DFT results

r2SCAN run on WIr₂Pt (Ama2) finished: unscreened Drude plasma frequency ħω_p = 3.34 eV, minimum unscreened plasma energy over polarizations = 2.87 eV, solar energy absorption of an opaque layer = 39 %, luminous transmittance T_lum for a 10 nm thin film = 12 %, hyperbolic bandwidth = 0.00 eV, average interband dielectric loss factor ε″ over the 800–2500 nm band = 50